Calculated properties

Crystal  Space group  System  Method  Result  measured
fcc rhodium metal  -  -  PW91  density of states within about 0.2 eV of the Fermi level 1.393 states/eV per atom; mean Fermi velocity 5.804 10⁵ m/s; shear modulus (Hill average) 146.6 GPa; Young's modulus (Hill average) 368.4 GPa; elastic constant C11 400.5 GPa; elastic constant C12 178.8 GPa  shear modulus = 153 GPa, Young's modulus = 386.4 GPa (fcc), C11 = 413 GPa (single crystal), C12 = 194 GPa (single crystal)
GePdPtSi  Pm  -  DFT (r2SCAN)  density of states within about 0.2 eV of the Fermi level 0.245 states/eV per atom  -
L21 InNi₂Ti  -  -0.75% biaxial strain in the (001) plane  LAK  density of states within about 0.2 eV of the Fermi level 0.808 states/eV per atom; mean Fermi velocity 2.971 10⁵ m/s  -
NbS₃SeSn  P3m1  -  PBE+D3(BJ)  density of states within about 0.2 eV of the Fermi level 0.374 states/eV per atom  -